CSe₂ (carbon diselenide) (Pbcn), under an applied pressure of 6 GPa by GW (G₀W₀@PBEsol) => calculated band-gap energy 1.83 eV